Calculated properties

Task: estimate the a collision-limit estimate on r2SCAN-D4//PBE0-D3(BJ) result for the gas-phase reaction WBr4 → WBr3 + Br (remark: not checked against measurements).
Answer: common logarithm of an upper bound on the high-pressure-limit rate constant in s⁻¹ at 200 °C -19.3, common logarithm of an upper bound on the high-pressure-limit rate constant in s⁻¹ at 300 °C -12.9 and common logarithm of an upper bound on the high-pressure-limit rate constant in s⁻¹ at 400 °C -8.4